Computed values

DFT-r2SCAN gives trigonal Ta₂MgSr₃O₉ (P3̄m1) a net moment of 0.00 μB/atom.
r2SCAN+U gives monoclinic Fe₅CrP₆O₂₄ (C2/m) a volume of 10.7 Å³/atom.
r2SCAN+U predicts that the (100) surface of Na2Ti4O9 (C2/m) has a surface energy of 0.32 J/m2.
DFT (HSE06) gives rhombohedral VCaO₂ (R3̄m) a band gap of the HSE06 run from which G0W0 starts of 3.37 eV.
r2SCAN+rVV10 gives cubic Sc₂MgTe₄ (Fd3̄m) a shear modulus of 16 GPa and a Young's modulus of 44 GPa.
r2SCAN+U gives orthorhombic MnPbSrS₄ (Fdd2) a density of 4.33 g/cm³ and an energy above competing phases of 139 meV/atom.
DFT-r2SCAN predicts that tetragonal Co₄FeMn₅ (P4/mmm) (remark: the magnetic order is undecided) has a net moment of 1.82 μB/atom.
DFT-r2SCAN gives YCu4Al2 (I4/mmm) a density of 6.40 g/cm³, an energy above competing phases of 19 meV/atom, a cohesive energy of 4.21 eV/atom and a states at Fermi level of 0.37 per eV per atom.
r2SCAN+rVV10 predicts that tetragonal Ga₂TeS₂ (I4₁md) has a volume of 25.4 Å³/atom.
r2SCAN+rVV10 gives monoclinic Mn₂Se₃ (C2/m) a net moment of 1.60 μB/atom.
r2SCAN with independent particles and HSE06's gap gives Ba3SiO5 (I4/mcm) (gap: HSE06, wavelength: 589, thickness: 500) a spread of the onset of absorption between polarisations of 0.12 eV, an absorption coefficient at 589 nm of 0.00 per μm, a limiting solar efficiency of a film 500 nm thick of 0.0 %, an electronic permittivity by independent particles of 3.40 and a Abbe number of 47.1.
r2SCAN+rVV10 predicts that tetragonal VTe₄ (P4/mcc) has an energy of formation of -0.24 eV/atom.